- N4 Ta2 Y1 (space group Cmcm, no. 63): r2SCAN net magnetic moment μ 0.0 μB/atom
- tetragonal trinickel phosphide: r2SCAN net magnetic moment μ 0.0 μB/atom
- C1 Ta1 Ti1 (space group Imma, no. 74): r2SCAN net magnetic moment μ 0.0 μB/atom
- Mg1 N2 Ti2 (space group P-3m1, no. 164): vdW-DF-cx net magnetic moment μ 0.0 μB/atom
- Mg2Ir2Be (space group P4/mbm): r2SCAN (remark: the magnetic order is undecided) net magnetic moment μ 0.0 μB/atom